r2SCAN run on LaCu2Si2 [I4/mmm, #139], single Cu ↔ Si site swap, charge: 0 finished: energy required to interchange two atoms on nearby lattice sites = 1.34 eV
r2SCAN+rVV10 with HSE06 band edges run on ordered AgGaTe1.5Se0.5 [C2, #5], gallium-site vacancy, at the allowed chemical potentials that minimize its formation energy (remark: further charges may be stable) finished: defect formation energy at the valence band maximum (q = -1) = 2.42 eV, defect formation energy at the valence band maximum (q = -2) = 2.79 eV, defect formation energy at the valence band maximum (q = -3) = 3.53 eV